Calculated properties

ZrFeH (Pmma, no. 51) by r2SCAN → calculated VBM–CBM gap 0.0 eV
Ti$_{3}$VN$_{4}$ (Cmmm, no. 65), molybdenum atom occupying a vanadium lattice site, 1 out of 4 by r2SCAN → N(E) within ~0.4 eV of E$_{F}$ 0.468 states/eV per atom